Simulation summary

1. gas-phase reaction Hf(MeCp)2(CH3)2 + Si(OH)(CH3)(OSiH3)2 → Hf(OSi(CH3)(OSiH3)2)(MeCp)(CH3)2 + MeCpH, second reactant: a molecular model of a silanol beside a methyl; surface modeled: a low-k organosilicate; MeCpH: 1-methylcyclopentadiene: r2SCAN-D4//ωB97X-D3(BJ) (remark: not checked against measurements) enthalpy change of the reaction at 298 K -24.4 kJ/mol
2. gas-phase abstraction Ru(butadiene)(ethylbenzene) + O -> Ru(cyclo[C(CH2CH2)CHCHCHCHCH])(CH2CHCHCH2) + OH, PhEt: ethylbenzene: PW6B95-D3(BJ)//ωB97X-D3(BJ) (remark: the same calculation in ωB97M-V missed its lab check on transition metals' reaction enthalpies) enthalpy change of the reaction at 298 K -7.6 kJ/mol
3. gas-phase proton-transfer reaction Al(CH3)(OH)2 + H2O → Al(OH)3 + CH4: CCSD(T)//ωB97X-D3(BJ) enthalpy change of the reaction at 298 K -133.5 kJ/mol
4. homogeneous gas reaction RhCl3 + SiHCl → Rh(SiHCl2)Cl2 (bond insertion): PBE0-D3(BJ)//ωB97X-D3(BJ) (remark: the same calculation in ωB97M-V missed its lab check on transition metals' reaction enthalpies; a ground state's spin is unsure) enthalpy change of the reaction at 298 K -382.0 kJ/mol
5. the gas-phase abstraction TaH3Cp2 + O → TaH2Cp2 + OH: r2SCAN-D4//ωB97X-D3(BJ) (remark: the same calculation in ωB97M-V missed its lab check on transition metals' reaction enthalpies; strong spin-orbit coupling is left out) enthalpy change of the reaction at 298 K -174.8 kJ/mol
6. addition channel of the gas-phase RuOF4 + HBr reaction leading to Ru(OH)BrF4: PW6B95-D3(BJ)//ωB97X-D3(BJ) (remark: not checked against measurements; spin-contaminated) enthalpy change of the reaction at 298 K -4.2 kJ/mol
7. the gas-phase insertion WOCl4 + GeH2 → WO(GeH2Cl)Cl3: PBE0-D3(BJ)//ωB97X-D3(BJ) (remark: the same calculation in ωB97M-V missed its lab check on transition metals' reaction enthalpies) enthalpy change of the reaction at 298 K -185.6 kJ/mol
8. gas-phase exchange SiH2I2 + Si(CH3)3(N(CH3)2) = SiHI2N(CH3)2 + SiH(CH3)3: PW6B95-D3(BJ)//ωB97X-D3(BJ) (remark: not checked against measurements) enthalpy change of the reaction at 298 K -18.1 kJ/mol
9. gas-phase reaction CoF2 + H2 → CoHF + HF: CCSD(T)//PBE0-D3(BJ) (remark: not checked against measurements; the program warned about an electronic state) reaction enthalpy ΔHr at T = 298 K 95.8 kJ/mol
10. gas-phase proton-transfer reaction ScHCl2 + H2 → ScH2Cl + HCl: ωB97M-V//ωB97X-D3(BJ) (remark: this method missed its lab check on transition metals' reaction enthalpies) enthalpy change of the reaction at 298 K 210.5 kJ/mol, ΔG of reaction at 100 °C and 1 bar 202.3 kJ/mol, ΔG of reaction at 200 °C and 1 bar 200.1 kJ/mol, ΔG of reaction at 300 °C and 1 bar 197.9 kJ/mol, ΔG of reaction at 400 °C and 1 bar 195.8 kJ/mol
11. the gas-phase protolysis MoF5 + H2O2 → Mo(OOH)F4 + HF: PW6B95-D3(BJ)//ωB97X-D3(BJ) (remark: the same calculation in ωB97M-V missed its lab check on transition metals' reaction enthalpies) enthalpy change of the reaction at 298 K -16.2 kJ/mol
12. addition channel of the gas-phase RuO4 + HF reaction leading to RuO3(OH)F: PBE0-D3(BJ)//ωB97X-D3(BJ) (remark: not checked against measurements; a species has a lower, rearranged form) enthalpy change of the reaction at 298 K 87.1 kJ/mol